Calculated properties

Mg2FePtO6 [R3, rhombohedral], at 300 K
functional: r2SCAN+U
κph ∥ a: 9.5 W m⁻¹ K⁻¹
κph ∥ b: 9.5 W m⁻¹ K⁻¹
κL,c: 8.5 W m⁻¹ K⁻¹

PdGeO4 [C2/m, monoclinic], at 600 K
functional: r2SCAN+rVV10
κph ∥ a: 3.2 W m⁻¹ K⁻¹
κph ∥ b: 37 W m⁻¹ K⁻¹
κL,c: 39 W m⁻¹ K⁻¹

BaAu2GeSe2S2 [C2], at 300 K
functional: r2SCAN+rVV10
lattice heat conductivity: 1.2 W m⁻¹ K⁻¹
κL (isotopically pure): 1.2 W m⁻¹ K⁻¹
lattice thermal conductivity κL for 100 nm grains: 0.90 W m⁻¹ K⁻¹
lattice thermal diffusivity αL: 0.79 mm²/s
volumetric heat capacity at constant volume: 1.49 MJ/(m³ K)
anharmonic linewidth/frequency (heat-capacity-weighted, %): 2.8

ZnNi4O5 [Immm, orthorhombic], at 300 K
functional: r2SCAN+U
lattice heat conductivity: 23 W m⁻¹ K⁻¹
κL (isotopically pure): 24 W m⁻¹ K⁻¹
lattice thermal conductivity κL for 100 nm grains: 10 W m⁻¹ K⁻¹
lattice thermal diffusivity αL: 6.4 mm²/s
volumetric heat capacity at constant volume: 3.66 MJ/(m³ K)
anharmonic linewidth/frequency (heat-capacity-weighted, %): 2.1

CsVI3 [P63/mmc], at 300 K
functional: r2SCAN+U+rVV10
lattice heat conductivity: 0.57 W m⁻¹ K⁻¹
κL (isotopically pure): 0.57 W m⁻¹ K⁻¹
lattice thermal conductivity κL for 100 nm grains: 0.52 W m⁻¹ K⁻¹
lattice thermal diffusivity αL: 0.54 mm²/s
volumetric heat capacity at constant volume: 1.05 MJ/(m³ K)
anharmonic linewidth/frequency (heat-capacity-weighted, %): 4.5

melilite-type Sr2ZnGe2OS6, at 300 K
functional: r²SCAN
lattice heat conductivity: 2.0 W m⁻¹ K⁻¹
κL (isotopically pure): 2.0 W m⁻¹ K⁻¹
lattice thermal conductivity κL for 100 nm grains: 1.3 W m⁻¹ K⁻¹
lattice thermal diffusivity αL: 1.2 mm²/s
volumetric heat capacity at constant volume: 1.59 MJ/(m³ K)
anharmonic linewidth/frequency (heat-capacity-weighted, %): 2.4

Na2GeTeO6 [P-31c, trigonal], at 300 K
functional: r²SCAN
lattice heat conductivity: 8.1 W m⁻¹ K⁻¹
κL (isotopically pure): 8.2 W m⁻¹ K⁻¹
lattice thermal conductivity κL for 100 nm grains: 5.5 W m⁻¹ K⁻¹
lattice thermal diffusivity αL: 3.1 mm²/s
volumetric heat capacity at constant volume: 2.57 MJ/(m³ K)
anharmonic linewidth/frequency (heat-capacity-weighted, %): 1.4

Ge2SbSe3 [P21/m, monoclinic], at 300 K
functional: r2SCAN+rVV10
remark: metallic, and in good metals electrons carry most of the heat; the lattice part leaves out scattering by electrons, so may be too high
κph ∥ a: 0.74 W m⁻¹ K⁻¹
κph ∥ b: 3.8 W m⁻¹ K⁻¹
κL,c: 0.69 W m⁻¹ K⁻¹

Ba6SeS5 [C2/m, monoclinic], at 300 K
functional: r2SCAN+rVV10
κph ∥ a: 5.5 W m⁻¹ K⁻¹
κph ∥ b: 5.1 W m⁻¹ K⁻¹
κL,c: 5.6 W m⁻¹ K⁻¹

CdZn2S3 [Cc, monoclinic], at 600 K
functional: r²SCAN
lattice heat conductivity: 4.4 W m⁻¹ K⁻¹
κL (isotopically pure): 4.5 W m⁻¹ K⁻¹
lattice thermal conductivity κL for 100 nm grains: 2.4 W m⁻¹ K⁻¹
lattice thermal diffusivity αL: 2.3 mm²/s
volumetric heat capacity at constant volume: 1.90 MJ/(m³ K)
anharmonic linewidth/frequency (heat-capacity-weighted, %): 3.3

Li2MnO2 [P-3m1], at 300 K
functional: r2SCAN+U
κph ∥ a: 8.0 W m⁻¹ K⁻¹
κph ∥ b: 8.0 W m⁻¹ K⁻¹
κL,c: 5.8 W m⁻¹ K⁻¹

Ca6MnO8 [Fm-3m, cubic], at 300 K
functional: r2SCAN+U
lattice heat conductivity: 9.7 W m⁻¹ K⁻¹
κL (isotopically pure): 9.8 W m⁻¹ K⁻¹
lattice thermal conductivity κL for 100 nm grains: 6.1 W m⁻¹ K⁻¹
lattice thermal diffusivity αL: 4.0 mm²/s
volumetric heat capacity at constant volume: 2.44 MJ/(m³ K)
anharmonic linewidth/frequency (heat-capacity-weighted, %): 1.5

BaPdPtO6 [P312, trigonal], at 600 K
functional: r²SCAN
lattice heat conductivity: 2.9 W m⁻¹ K⁻¹
κL (isotopically pure): 2.9 W m⁻¹ K⁻¹
lattice thermal conductivity κL for 100 nm grains: 2.5 W m⁻¹ K⁻¹
lattice thermal diffusivity αL: 1.1 mm²/s
volumetric heat capacity at constant volume: 2.53 MJ/(m³ K)
anharmonic linewidth/frequency (heat-capacity-weighted, %): 2.5

Cr2HfS4 [C2/m, monoclinic], at 600 K
functional: r²SCAN
remark: metallic, and in good metals electrons carry most of the heat; the lattice part leaves out scattering by electrons, so may be too high
κph ∥ a: 1.5 W m⁻¹ K⁻¹
κph ∥ b: 1.8 W m⁻¹ K⁻¹
κL,c: 1.3 W m⁻¹ K⁻¹

YHSe [P-6m2], at 600 K
functional: r²SCAN
κph ∥ a: 11 W m⁻¹ K⁻¹
κph ∥ b: 11 W m⁻¹ K⁻¹
κL,c: 13 W m⁻¹ K⁻¹

GaAlP2 [P-4m2, tetragonal], at 600 K
functional: r²SCAN
lattice heat conductivity: 23 W m⁻¹ K⁻¹
κL (isotopically pure): 23 W m⁻¹ K⁻¹
lattice thermal conductivity κL for 100 nm grains: 11 W m⁻¹ K⁻¹
lattice thermal diffusivity αL: 12 mm²/s
volumetric heat capacity at constant volume: 1.94 MJ/(m³ K)
anharmonic linewidth/frequency (heat-capacity-weighted, %): 1.1

CsCoCl3 [P63/mmc], at 300 K
functional: r2SCAN+U+rVV10
lattice heat conductivity: 1.6 W m⁻¹ K⁻¹
κL (isotopically pure): 1.7 W m⁻¹ K⁻¹
lattice thermal conductivity κL for 100 nm grains: 1.4 W m⁻¹ K⁻¹
lattice thermal diffusivity αL: 1.1 mm²/s
volumetric heat capacity at constant volume: 1.50 MJ/(m³ K)
anharmonic linewidth/frequency (heat-capacity-weighted, %): 4.5

2H-lanthanum dibromide, at 600 K
functional: r2SCAN+rVV10
κph ∥ a: 2.9 W m⁻¹ K⁻¹
κph ∥ b: 2.9 W m⁻¹ K⁻¹
κL,c: 0.44 W m⁻¹ K⁻¹

Ga5P3Te3 [Pmm2, orthorhombic], at 600 K
functional: r2SCAN+rVV10
lattice heat conductivity: 3.5 W m⁻¹ K⁻¹
κL (isotopically pure): 3.5 W m⁻¹ K⁻¹
lattice thermal conductivity κL for 100 nm grains: 2.6 W m⁻¹ K⁻¹
lattice thermal diffusivity αL: 2.1 mm²/s
volumetric heat capacity at constant volume: 1.65 MJ/(m³ K)
anharmonic linewidth/frequency (heat-capacity-weighted, %): 1.7

Y3ScS6 [R-3, rhombohedral], at 300 K
functional: r²SCAN
lattice heat conductivity: 5.1 W m⁻¹ K⁻¹
κL (isotopically pure): 5.1 W m⁻¹ K⁻¹
lattice thermal conductivity κL for 100 nm grains: 2.8 W m⁻¹ K⁻¹
lattice thermal diffusivity αL: 3.3 mm²/s
volumetric heat capacity at constant volume: 1.54 MJ/(m³ K)
anharmonic linewidth/frequency (heat-capacity-weighted, %): 1.3

V4S9Br4 [P4/nmm, tetragonal], at 300 K
functional: r2SCAN+rVV10
lattice heat conductivity: 1.7 W m⁻¹ K⁻¹
κL (isotopically pure): 1.7 W m⁻¹ K⁻¹
lattice thermal conductivity κL for 100 nm grains: 1.2 W m⁻¹ K⁻¹
lattice thermal diffusivity αL: 1.1 mm²/s
volumetric heat capacity at constant volume: 1.48 MJ/(m³ K)
anharmonic linewidth/frequency (heat-capacity-weighted, %): 1.4

Sr2LaCu2GaO7 [Ima2, orthorhombic], at 600 K
functional: r²SCAN
κph ∥ a: 1.4 W m⁻¹ K⁻¹
κph ∥ b: 1.7 W m⁻¹ K⁻¹
κL,c: 2.1 W m⁻¹ K⁻¹

Zn2TeSe [I-42d, tetragonal], at 300 K
functional: r2SCAN+rVV10
lattice heat conductivity: 12 W m⁻¹ K⁻¹
κL (isotopically pure): 12 W m⁻¹ K⁻¹
lattice thermal conductivity κL for 100 nm grains: 5.3 W m⁻¹ K⁻¹
lattice thermal diffusivity αL: 7.4 mm²/s
volumetric heat capacity at constant volume: 1.57 MJ/(m³ K)
anharmonic linewidth/frequency (heat-capacity-weighted, %): 0.95

CaSnTeO6 [P312, trigonal], at 600 K
functional: r²SCAN
lattice heat conductivity: 4.8 W m⁻¹ K⁻¹
κL (isotopically pure): 4.9 W m⁻¹ K⁻¹
lattice thermal conductivity κL for 100 nm grains: 3.7 W m⁻¹ K⁻¹
lattice thermal diffusivity αL: 1.7 mm²/s
volumetric heat capacity at constant volume: 2.83 MJ/(m³ K)
anharmonic linewidth/frequency (heat-capacity-weighted, %): 2.1

YPS [Pnma], at 300 K
functional: r²SCAN
lattice heat conductivity: 6.5 W m⁻¹ K⁻¹
κL (isotopically pure): 6.5 W m⁻¹ K⁻¹
lattice thermal conductivity κL for 100 nm grains: 4.7 W m⁻¹ K⁻¹
lattice thermal diffusivity αL: 3.5 mm²/s
volumetric heat capacity at constant volume: 1.86 MJ/(m³ K)
anharmonic linewidth/frequency (heat-capacity-weighted, %): 0.94

alpha-silver antimony sulfide [C2/c, monoclinic], at 300 K
functional: r²SCAN
lattice heat conductivity: 0.74 W m⁻¹ K⁻¹
κL (isotopically pure): 0.74 W m⁻¹ K⁻¹
lattice thermal conductivity κL for 100 nm grains: 0.59 W m⁻¹ K⁻¹
lattice thermal diffusivity αL: 0.46 mm²/s
volumetric heat capacity at constant volume: 1.60 MJ/(m³ K)
anharmonic linewidth/frequency (heat-capacity-weighted, %): 3.7
observed: AgSbS2 (phase not stated): thermal conductivity = 0.5 W/(m K) (298 K)

Ba3MgPt2O9 [P63/mmc, hexagonal], at 600 K
functional: r²SCAN
remark: metallic, and in good metals electrons carry most of the heat; the lattice part leaves out scattering by electrons, so may be too high
κph ∥ a: 1.6 W m⁻¹ K⁻¹
κph ∥ b: 1.6 W m⁻¹ K⁻¹
κL,c: 1.7 W m⁻¹ K⁻¹

Tl2SiS3 [P-1, triclinic], at 300 K
functional: r2SCAN+rVV10
κph ∥ a: 0.44 W m⁻¹ K⁻¹
κph ∥ b: 0.45 W m⁻¹ K⁻¹
κL,c: 0.50 W m⁻¹ K⁻¹

CaZnSiO4·H2O [Cc, monoclinic], at 300 K
functional: r²SCAN
lattice heat conductivity: 4.4 W m⁻¹ K⁻¹
κL (isotopically pure): 4.5 W m⁻¹ K⁻¹
lattice thermal conductivity κL for 100 nm grains: 3.1 W m⁻¹ K⁻¹
lattice thermal diffusivity αL: 1.8 mm²/s
volumetric heat capacity at constant volume: 2.40 MJ/(m³ K)
anharmonic linewidth/frequency (heat-capacity-weighted, %): 2.2

vanadium tetraphosphide [C2/c, monoclinic], at 300 K
functional: r²SCAN
lattice heat conductivity: 26 W m⁻¹ K⁻¹
κL (isotopically pure): 26 W m⁻¹ K⁻¹
lattice thermal conductivity κL for 100 nm grains: 14 W m⁻¹ K⁻¹
lattice thermal diffusivity αL: 13 mm²/s
volumetric heat capacity at constant volume: 2.07 MJ/(m³ K)
anharmonic linewidth/frequency (heat-capacity-weighted, %): 0.40

HoScS3 [Pnma, orthorhombic], at 300 K
functional: r²SCAN
lattice heat conductivity: 2.0 W m⁻¹ K⁻¹
κL (isotopically pure): 2.0 W m⁻¹ K⁻¹
lattice thermal conductivity κL for 100 nm grains: 1.6 W m⁻¹ K⁻¹
lattice thermal diffusivity αL: 1.1 mm²/s
volumetric heat capacity at constant volume: 1.79 MJ/(m³ K)
anharmonic linewidth/frequency (heat-capacity-weighted, %): 2.7

Y2O2Se [P-3m1], at 600 K
functional: r²SCAN
lattice heat conductivity: 7.0 W m⁻¹ K⁻¹
κL (isotopically pure): 7.1 W m⁻¹ K⁻¹
lattice thermal conductivity κL for 100 nm grains: 5.4 W m⁻¹ K⁻¹
lattice thermal diffusivity αL: 3.1 mm²/s
volumetric heat capacity at constant volume: 2.30 MJ/(m³ K)
anharmonic linewidth/frequency (heat-capacity-weighted, %): 2.7